Calculations on BaSrAuP [F-43m] with rSCAN yield a V/N of 29 Å³ per atom.